{"formula": "Hf(HN(CH3)2)(N(CH3)2)Cp(NH) adsorbed on Hf/N-terminated HfN(100)", "xc": "rev-vdW-DF2", "remark": "some starts fell apart, so it may be short-lived", "shortest bond from adsorbate Hf to surface N [Å]": 2.42, "shortest bond from adsorbate Hf to surface Hf [Å]": 3.21, "shortest bond from adsorbate N to surface Hf [Å]": 2.08, "shortest bond from adsorbate C to surface Hf [Å]": 2.54, "longest Hf-N bond length within the adsorbate [Å]": 2.56, "longest C-N bond length within the adsorbate [Å]": 1.48}